At the r²SCAN level, Bi at the Ta position in Ta₂AlC (P6₃/mmc) shows a local magnetic moment on Bi of 0 μB, a V_rel of 11.3 Å³, a nearest Bi–Al separation of 2.72 Å, a nearest Bi–C separation of 2.99 Å and a nearest Bi–Ta separation of 3.23 Å.

According to r²SCAN, Bi on N's site in Ti2N (P42/mnm) has a local magnetic moment on Bi of 0 μB, a V_rel of 32.8 Å³ and a nearest Bi–Ti separation of 2.43 Å.